Simulation summary

Calculations on a surface Zn atom (bonded to 2 O and F, and to F of the adsorbate; 2.6 Å below the adsorbate-free surface's top heavy atom) beside reacted MoF6 (split into F5MoO (with O from the slab, on Zn) and F (on Zn)) on fluorinated wurtzite ZnO(10-10) slab, 11.9 F per nm² (coverage = 0.75/nm2) with r2SCAN ΔSCF on r2SCAN+rVV10 geometries (remark: its lab check passed, but had no case like this; the surface is metastable, as it has a lower form; its calibration, in a metal, may not carry over; other products may be lower) yield a core-level Zn 2p3/2 binding energy (from the vacuum level of the adsorbate-free surface, calibrated to one measured line) of 1028.53 eV.